{"compound": "Cu3YAl2O6", "space_group": "C2/m", "method": "DFT-HSE06", "remark": "doubtful: the cell and its end members may not have kept one structure", "mixing enthalpy with respect to R-3m CuAlO2 and R-3m CuYO2 [meV/atom]": 84.92}